First-principles data

r²SCAN predicts that Sn2GeSi2 (R3m) (remark: doubtful) has a density of states within about 0.2 eV of the Fermi level of 0.020 states/eV per atom.
LAK gives tetragonal V2Se5 (I4/mmm, no. 139) (at a pressure of 6 GPa) (remark: doubtful: the average over energy may be far from the value at the Fermi level itself, and can even change the other way) a density of states within about 0.2 eV of the Fermi level of 0.551 states/eV per atom.
PBE predicts that orthorhombic ordered In0.75Ga0.25S (Cmmm, no. 65) has a density of states within about 0.2 eV of the Fermi level of 0.340 states/eV per atom.
PBEsol gives rock-salt YSe a density of states within about 0.2 eV of the Fermi level of 0.492 states/eV per atom, a mean Fermi velocity of 8.541 10⁵ m/s, a Drude plasma energy (mean over directions) of 6.527 eV and a resistivity times mean free path, ρλ (mean over directions) of 10.52 10⁻¹⁶ Ω m².
WC gives tetragonal NbBiLi2O6 (P4/m, no. 83) a density of states within about 0.2 eV of the Fermi level of 0.048 states/eV per atom.
LAK predicts that hexagonal AgIn5Te3 (P-62m, no. 189) has a density of states within about 0.2 eV of the Fermi level of 0.323 states/eV per atom.
PBEsol gives rhombohedral CuIr (R-3m, no. 166) a density of states within about 0.2 eV of the Fermi level of 1.156 states/eV per atom and a mean Fermi velocity of 3.744 10⁵ m/s.
LAK predicts that tetragonal NiMg2 (I4/mcm, no. 140) (remark: doubtful) has a density of states within about 0.2 eV of the Fermi level of 0.288 states/eV per atom.
LDA predicts that fcc Ir (Fm-3m) has a density of states within about 0.2 eV of the Fermi level of 0.891 states/eV per atom, a mean Fermi velocity of 8.073 10⁵ m/s, a shear modulus (Hill average) of 247.2 GPa, a Young's modulus (Hill average) of 616.5 GPa, an elastic constant C11 of 667.5 GPa and an elastic constant C12 of 275.4 GPa. When Ir (Fm-3m) is measured, the shear modulus is 210 GPa (fcc), the Young's modulus is 527 GPa (fcc, 293 K, dynamic), the C11 is 599.47 GPa (single crystal, 298 K) and the C12 is 249 GPa (fcc).
PBE predicts that NbWS2Te2 (P3m1) (-0.5% uniaxial strain along [1-100]) has a density of states within about 0.2 eV of the Fermi level of 0.635 states/eV per atom.
PBEsol gives orthorhombic Cd3PAs (Cmme, no. 67) a density of states within about 0.2 eV of the Fermi level of 0.186 states/eV per atom.
PBE gives tetragonal SnNbSr2O6 (P4/mmm, no. 123) a density of states within about 0.2 eV of the Fermi level of 0.318 states/eV per atom.
r²SCAN gives CsCl-type ZnLa a density of states within about 0.2 eV of the Fermi level of 1.011 states/eV per atom and a mean Fermi velocity of 4.019 10⁵ m/s.
LDA predicts that rhombohedral AuAg3SrSb2 (R3m, no. 160) has a density of states within about 0.2 eV of the Fermi level of 0.177 states/eV per atom.
PBEsol gives tetragonal Cr2CaBaO6 (P4/mmm, no. 123) (ferromagnetic order) a density of states within about 0.2 eV of the Fermi level of 0.704 states/eV per atom, a spin polarisation near the Fermi level of 86.47 % and a largest spin moment on one atom of 1.480 μB.
PBE predicts that monoclinic Ti3HfSi3Ge (Pm, no. 6) (biaxially strained by +1.6% in the (010) plane) has a density of states within about 0.2 eV of the Fermi level of 0.319 states/eV per atom.